DFT results

formula; system; theory; remark; ¹⁷O quadrupole coupling C_Q (eQV_zz/h) [MHz]; ηQ
a-InGaZnO4 cooled at a rate of 3 × 10¹² K/s; O atom (bonded to 1 In and 2 Ga at 1.86 to 2.27 Å), sample 1, generated by quenching, no defect introduced; r2SCAN; "such values missed their lab check; a learned potential made the glass"; 5.88; 0.23
amorphous In-Ga-Zn-O (In:Ga:Zn = 5:1:3); "O atom (neighbours Ga at 1.83 Å (which has 4 O), Zn at 1.96 Å (4 O), Zn at 2.05 Å (4 O), In at 2.48 Å (6 O); 2.5 Å from the defect) at interstitial H (charge -1; as H on metal; nearest metals In at 1.8 Å, Zn at 1.9 Å, In at 2.3 Å, Ga at 2.5 Å and Zn at 3.4 Å)"; LAK on r2SCAN geometries; "such values missed their lab check; a learned potential made the glass; usually not the lowest form at this charge"; 2.94; 0.28